Computed values

Crystal	Symmetry	Functional	Result	measured
rhombohedral MgSe2Zn	R3m	PET-MAD-S 1.6 (machine-learned potential)	elastic tensor component C44 18.91 GPa	-
trigonal AsB3NP	P3m1	PET-MAD-S 1.6 (machine-learned potential)	elastic tensor component C44 132.5 GPa	-
trigonal Al2GaInS6	P-3m1	MACE-MPA-0 (machine-learned potential)	elastic tensor component C44 39.38 GPa; isotropic Poisson ratio (VRH) 0.337; vL (polycrystal) 6.045 km/s; transverse sound velocity vt of the polycrystalline aggregate 2.994 km/s; Debye temperature ΘD from the average sound velocity 367.8 K	-
In2Ga3P5	R3m	PET-OMat-S (machine-learned potential)	elastic tensor component C44 34.42 GPa	-
fcc Ru	-	DFT (r2SCAN)	elastic tensor component C44 255.6 GPa; isotropic Poisson ratio (VRH) 0.257; vL (polycrystal) 6.915 km/s; transverse sound velocity vt of the polycrystalline aggregate 3.953 km/s; Debye temperature ΘD from the average sound velocity 547.6 K	Ru (P63/mmc): longitudinal speed of sound 6728 m/s (polycrystal, 293 K), Debye temperature 600 K (0 K); Ru (hcp, P63/mmc): Poisson's ratio 0.25 (298 K, annealed), transverse speed of sound 3740 m/s
tetragonal AgMn6N2Zn	P4/mmm	MACE-MPA-0 (machine-learned potential)	elastic tensor component C44 79.89 GPa	-
Zr3Mo3Bi2	R32	PET-MAD-S 1.6 (machine-learned potential)	elastic tensor component C44 77.41 GPa	-
trigonal Si11Sn	P3m1	DFT (PBEsol)	elastic tensor component C44 47.07 GPa; isotropic Poisson ratio (VRH) 0.261; calculated Vickers hardness (empirical relation) 7.375 GPa; vL (polycrystal) 7.329 km/s; transverse sound velocity vt of the polycrystalline aggregate 4.169 km/s; Debye temperature ΘD from the average sound velocity 499.6 K	-
Sc2CN	P4/mmm	PET-MAD-S 1.6 (machine-learned potential)	elastic tensor component C44 135.8 GPa; isotropic Poisson ratio (VRH) 0.212; vL (polycrystal) 9.067 km/s; transverse sound velocity vt of the polycrystalline aggregate 5.481 km/s; Debye temperature ΘD from the average sound velocity 788.4 K	-
B2 AgSc	Pm-3m	DFT (PBEsol)	elastic tensor component C44 48.92 GPa; isotropic Poisson ratio (VRH) 0.344; vL (polycrystal) 4.545 km/s; transverse sound velocity vt of the polycrystalline aggregate 2.218 km/s; Debye temperature ΘD from the average sound velocity 276.3 K	-
trigonal Hg4Se3Te	P3m1	SevenNet-0+D3(BJ) (machine-learned potential)	elastic tensor component C44 4.33 GPa	-
tetragonal AlCo2Ta	P4/mmm	SevenNet-0 (machine-learned potential)	elastic tensor component C44 40.35 GPa; isotropic Poisson ratio (VRH) 0.407; vL (polycrystal) 4.761 km/s; transverse sound velocity vt of the polycrystalline aggregate 1.883 km/s; Debye temperature ΘD from the average sound velocity 270.0 K	-